First-principles data

compound  case  functional  remark  Bader charge of the attacked Ge [e]  Bader charge of the leaving O [e]  Bader charge of the molecule's O [e]  Bader charge of the transferred H [e]
GeO₂ with an amorphous structure  reaction Ge-O + H2O → Ge-OH + H-O of one molecule with one Ge-O bond, encounter complex before reaction at one typical 1.75 Å bond, first shell of attacked Ge: 4 O, of departing O: 2 Ge, angle at O 132°  r2SCAN+rVV10  a learned potential made the glass; other bonds change too  2.50  -1.26  -1.24  0.65